* amorphous In-Ga-Zn oxide (In:Ga:Zn = 3:1:2), O atom (bonded to 1 In, 1 Ga and 1 Zn; to 1 In, 1 Ga and 2 Zn without the defect; 4.00 Å from the defect) at interstitial H (charge -1; as a hydroxyl; nearest metals Ga at 2.3 Å, Zn at 2.5 Å, In at 2.6 Å, In at 2.8 Å and Zn at 2.8 Å): HSE06 on r²SCAN geometries (remark: such values missed their lab check; a learned potential made the glass; it may ionize in a larger cell; metals trap two of the electrons, and in HSE06 such forms are almost never as stable as charge +1) ¹⁷O quadrupolar coupling constant C_Q 4.92 MHz
* gaseous W(vinyl)F5, name: pentafluoro(vinyl)tungsten: binary-encounter-Bethe (BEB) theory on G0W0 levels//ωB97X-D3(BJ) (remark: not checked against measurements) total electron ionization (EI) cross-section maximum 14.6 Å², electron energy E_max at peak ionization cross section 102 eV
* zircon (ZrSiO4), point defect Ir_Si: HSE06 nearest-neighbour Ir–O distance, charge state +3 1.73 angstrom, Ir displacement from the ideal lattice site, charge state +3 0.26 angstrom, nearest-neighbour Ir–O distance, charge state +2 1.74 angstrom, Ir displacement from the ideal lattice site, charge state +2 0.29 angstrom, nearest-neighbour Ir–O distance, charge state +1 1.80 angstrom, Ir displacement from the ideal lattice site, charge state +1 0.00 angstrom
* GaN(10-10) facet whose top Ga atoms each carry one NH2 and whose top N atoms each carry one H, etch step *Ga + *NH + HF(g) + HF(g) → *Ga-F + *NH-H + HF(g) (HF splitting its H-F bond over Ga and NH, with a second HF as the proton's relay), cell area 0.99 nm²: HSE06-D3(BJ)//r²SCAN+rVV10 (remark: other bonds change too; the saddle covers only a later part of the step; the saddle may be that of another motion) computed band gap of the thin slab at the transition state, including surface states 3.59 eV
* gas-phase reaction Ru(C6H6) + Si(OH)4 → RuH(OSi(OH)3)(C6H6), second reactant: a molecular model of a silanol, in a model with no Si-H; surface modeled: silica: PW6B95-D3(BJ)//ωB97X-D3(BJ) (ωB97X-V for some structures) (remark: not checked against measurements; the new group bends back onto the metal, which a surface may not allow) enthalpy change from reactants to products at 298 K -179.0 kJ/mol
* Ge, Va_Ge-As_Ge pair, at the measured lattice, charge -2, spin 1/2, about Cs symmetry, nucleus: Ge with 4 Ge at 2.45 to 2.46 Å, 4.31 Å from the atom with the most spin, mean of 2 alike: HSE06 (remark: probably depends on the cell's size; sensitive to the k-mesh) site spin magnetisation (Voronoi-cell integration) 0.017 electrons, s contribution to the site's PAW-sphere spin magnetisation 0.001 electrons, l = 1 component of the spin population in the atom's PAW sphere 0.009 electrons
* gas-phase oxidative addition of SiH2Cl2 to IrCl(CO)3 to form Ir(SiH2Cl)Cl2(CO)3: ωB97X-D3(BJ) net atomic charge of Ir in the product from Hirshfeld population analysis 0.11 e
* layered hexagonal (held flat) GaN with Zn on 8.33% of the cation sites and Si on 8.33% of the cation sites, clamped to the wurtzite phase's (0001) plane at +2% biaxial strain, one quasi-random Ga40Zn4Si4N48 cell: HSE06 on r²SCAN+rVV10 geometries (remark: not checked against measurements) VBM relative to the wurtzite film's VBM (anion-aligned) 0.25 eV, bottom of the conduction band relative to that in the wurtzite film after aligning at the anion sites 0.26 eV
* HfN (hafnium nitride) (space group Fm-3m), germanium diffusion by exchange with a vacancy, occupying the N lattice site, associated with a missing N atom: r²SCAN Q_Bader(Ge), lowest-energy state -1.77 e, Ge magnetic moment in the lowest-energy configuration 0 μB, ground-state relaxation volume 14.6 Å^3, nearest germanium-hafnium separation in the lowest-energy state 2.43 angstrom
* hydroxylated α-cristobalite SiO2(101) (single silanols, 4.9 OH/nm²), band of the antisymmetric C-H stretch of CH3 bonded to Si (6 modes per cell) at the reacting site before the step O-SiMe3* + [AlMe2(OiPr)]2 → O-Al2Me3(OiPr)2* + SiMe4 (earlier: SiMe3(NMe2) binds at O-H and loses NMe2 as HNMe2), 1.6 nm² surface cell: r²SCAN+rVV10 (remark: not checked against measurements) infrared intensity I⊥ (per cell, field perpendicular to the surface plane) 17 km/mol
* Ti diffusion along the (21-31) twin boundary in hcp Ru: PBEsol (remark: the same calculation in r2SCAN missed its lab check) ΔE_seg (reference: most stable solute site in bulk Ru, negative = segregation favored) -0.53 eV
* surface decomposition of AlH2(acac)* to AlH(acac)* + H* on Pt(111), acac: acetylacetonate: harmonic transition-state theory on RPBE//rev-vdW-DF2 (remark: a pose with a barely broken bond is lower; the saddle is mainly another motion than the bond's breaking) base-10 logarithm of the per-site reverse rate constant in s⁻¹ at 300 °C and unit coverages -9.9
* bare (100) face of TiN, O atom (in CO; bonded to C) of the adsorbed product of the step CoCp(CO)2 → Co(C5H5)(CO)* + CO*, coverage 0.86 × 10¹⁴ cm⁻²: r²SCAN ΔSCF on r²SCAN+rVV10 geometries (remark: not checked against measurements; the product may have lower forms) ΔEB(O 1s) + Φ(adsorbate-free surface), relative to gaseous (C5H5)Co(CO)2, O bonded to C -3.21 eV, initial-state part of the O 1s shift (relative to O bonded to C in gaseous CoCp(CO)2, after adding the adsorbate-free surface's work function) -0.11 eV, final-state (screening) part of the O 1s shift (relative to O bonded to C in gaseous CoCp(CO)2, after adding the adsorbate-free surface's work function) -3.10 eV
* amorphous In-Ga-Zn oxide (In:Ga:Zn = 3:2:1), O atom (bonded to 3 In; 2.78 Å from the defect) at an O vacancy with one H 2.0 Å away (charge -1; as H on metal; the missing O was bonded to 3 In and 1 Ga; the metals nearest to the vacant site are Ga at 1.8 Å, In at 1.8 Å, In at 2.2 Å, In at 2.4 Å and Ga at 3.8 Å): r²SCAN (remark: not checked against measurements; a learned potential made the glass; it may ionize in a larger cell; metals trap two of the electrons, and in HSE06 such forms are almost never as stable as charge +1; without the cell's charged background, about 0.2 eV higher per unit of positive charge; with the core hole its sign may differ) initial-state ΔBE(O 1s) vs. the O mean in the defect-free film -0.19 eV, initial-state O 1s core-level binding energy shift relative to the same atom in the defect-free structure 0.12 eV
* elementary step *CH3OH → *CH3O + *H on the Si/Ti-terminated (131) facet of TiSi2 (C54 structure, a < b < c): r²SCAN+rVV10//rev-vdW-DF2 (remark: the same calculation in rev-vdW-DF2 missed its lab check) transition-state energy relative to the adsorbed reactant 0.52 eV, apparent activation barrier, referenced to the gas-phase reactant -0.92 eV
* prereaction complex for gas-phase formation of In(OOH)F2 and HF from InF3 and H2O2 by protonolysis, in the singlet electronic state: ωB97X-D3(BJ) r(In–F) of the scissile bond 1.97 angstrom, Mayer bond order of the reaction's scissile In–F bond 0.73, r(H–O) of the scissile bond 0.99 angstrom, Mayer bond order of the reaction's scissile H–O bond 0.91, In–O distance (bond formed in the reaction) 2.27 angstrom, bond order (Mayer) of the In–O bond formed on going from reactants to products 0.37
* diamond cubic Si (space group Fd-3m), B on Si's site next to Se on Si's site, charge 0, spin 1/2, about Cs symmetry, nucleus: Se with 1 B at 2.38 Å and 3 Si at 2.51 to 2.54 Å, part of the defect, 2.53 Å from the atom with the most spin: HSE06 (remark: probably depends on the cell's size; the isotropic part lacks core polarization; in a test radical the isotropic part was over 25% off the all-electron value) isotropic ⁷⁷Se hyperfine coupling constant 1587 MHz, axial part b of the ⁷⁷Se hyperfine interaction (A∥ = a_iso + 2b) 2.45 MHz
* BeO (wurtzite), Zn content 8.33% of cation sites, σ = 0, Be44Zn4O48 SQS (one configuration), homogeneous P reversal, wurtzite → h-BN-like → inverted wurtzite: LDA (remark: not checked against measurements) ΔEsw (switching barrier) 311.7 meV per formula unit, energy difference between the reversed and initial states at fixed dopant positions 0.1 meV per formula unit
* Zn4SeS3 (space group P-43m), Re on Zn's site, an ordered alloy: G0W0@r²SCAN + r²SCAN relaxation energies (remark: spin-orbit coupling matters here, and is left out; less sure for a partly filled d or f shell; the host's gap may be too narrow; not converged with the cell's size; not checked against measurements) (+2/+1) double donor level above the valence band 1.05 eV
* CoCl adsorbed on Si-terminated CoSi2(111) precovered with 6.3 I per nm², 1.12 nm² cell: rev-vdW-DF2 (remark: this method missed its lab check on clean surfaces; the layer has a lower arrangement that the search missed) energy of formation from Co(s), HCl(g) and H2(g) -0.92 eV, E_ads − E_ads(clean surface), positive if weaker 0.25 eV
* non-crystalline Ga2O3, O atom (bonded to 2 Ga; 2.62 Å from the defect) at an O vacancy (charge +2; the missing O was bonded to 3 Ga; nearest metals Ga at 1.9 Å, Ga at 2.1 Å, Ga at 2.4 Å, Ga at 3.5 Å and Ga at 3.5 Å): r²SCAN (remark: such values missed their lab check; a learned potential made the glass) ¹⁷O quadrupolar coupling constant C_Q 5.73 MHz, quadrupole asymmetry parameter η 0.56
* α-Al2O3, substitutional vanadium on the aluminum site, defects of charge +2, no scattering by free electrons or holes, mean over crystal directions: HSE06 (partly with r²SCAN force constants) + T-matrix and Boltzmann transport (remark: the same calculation in r2SCAN missed its lab check on dopants that give free carriers; the defect's scattering is probably a little low) critical defect density nc for a 10% loss of lattice thermal conductivity (LTC) at 300 K 4.7e+19 per cm³, critical defect density nc for a 50% loss of lattice thermal conductivity (LTC) at 300 K 8.9e+20 per cm³
* bare AlN(10-10), F atom (bonded to C; one of 2 alike) of intact adsorbed CF2, coverage 1.08 per nm²: r²SCAN ΔSCF on r²SCAN+rVV10 geometries (remark: its lab check passed, but had no case like this; at best metastable, as a reacted form is lower) F 1s core ionization energy (relative to the vacuum level of the surface with no adsorbate, calibrated using one experimental peak) 690.68 eV
* isolated CO2 molecule on an unsupported h-BN monolayer containing a 13-atom pore (three rings around one B) with one H on each of the 9 rim atoms, physisorbed configuration: r²SCAN+rVV10 shortest interatomic distance between the molecule's carbon and the sheet's hydrogen 2.83 angstrom, shortest interatomic distance between the molecule's carbon and the sheet's boron 3.39 angstrom, longest intramolecular C-O bond length 1.173 angstrom, largest atomic shift in the 2D host lattice 0.78 angstrom, total magnetic moment μ_tot (spin contribution) 0.00 μB